| Formula | System | Theory | Result |
|---|---|---|---|
| ferroelectric lithium metatantalate | niobium atom occupying a tantalum lattice site | DD-RSH-CAM | distance from the Nb atom to its nearest neighbour, O (charge -1) 1.90 Å; displacement of the Nb atom from the lattice site (charge -1) 0.06 Å; distance from the Nb atom to its nearest neighbour, O (charge -2) 2.04 Å; displacement of the Nb atom from the lattice site (charge -2) 0.08 Å |
| polar orthorhombic zirconium(IV) oxide | niobium atom occupying a zirconium lattice site | DD-RSH-CAM | distance from the Nb atom to its nearest neighbour, O (charge -4) 2.11 Å; displacement of the Nb atom from the lattice site (charge -4) 0.61 Å; distance from the Nb atom to its nearest neighbour, O (charge -5) 2.08 Å; displacement of the Nb atom from the lattice site (charge -5) 0.65 Å |